crystal & case & method & remark & result \\
\hline
H interstitial close to the Ge(001)/SiO2 interface & 5.6 Å into the amorphous SiO2 from interface 2, bonded to 1 O at charge +1, bonded to 1 Si at charge -1 & HSE & one site in one model; one charge is only metastable; its depth differs with its charge; this method missed its lab check & +1/-1 trap level above the valence band edge of amorphous SiO2 4.65 eV; (+1/-1) charge transition level below the CBM of amorphous SiO2 2.83 eV \\
interstitial O near the interface of SiO2 with GaN of either polarity & 0.2 Å into the GaN from interface 1, the Ga face, (0001), of GaN against SiO2, bonded to 4 Ga at charge +2, bonded to 3 Ga at charge -2 & HSE & one site in one model; not converged with the cell's size; its depth differs with its charge; this method missed its lab check & -1/-2 trap level above the valence band edge of amorphous SiO2 3.69 eV; (-1/-2) charge transition level below the CBM of amorphous SiO2 3.78 eV \\
interstitial H near the SiO2/Si0.75Ge0.25(110) interface, with the Si0.75Ge0.25 strained to Si & 0.3 Å into the Si0.75Ge0.25 from interface 1, bonded to 2 Si at charge +1, bonded to 1 Si at charge -1 & HSE & one site in one model; a metastable level; its rebonding leaves an atom further out short of a bond; this method missed its lab check & 0/-1 trap level above the valence band edge of amorphous SiO2 4.04 eV; (0/-1) charge transition level below the CBM of amorphous SiO2 3.44 eV \\
C substituting for Si close to the interface between SiO2 and 4H-SiC(1-100) & 1.3 Å into the 4H-SiC from interface 2, at a site bonded to 3 C + 1 O & HSE & one site in one model; one charge is only metastable; this method missed its lab check & 0/-1 trap level above the valence band edge of amorphous SiO2 6.54 eV; (0/-1) charge transition level below the CBM of amorphous SiO2 0.93 eV; ε(0/-2) − E_VBM, 4H-SiC 3.75 eV; depth of the 0/-2 charge transition level below the conduction band edge of 4H-SiC -0.61 eV; 0/-2 trap level above the valence band edge of amorphous SiO2 6.24 eV; (0/-2) charge transition level below the CBM of amorphous SiO2 1.23 eV \\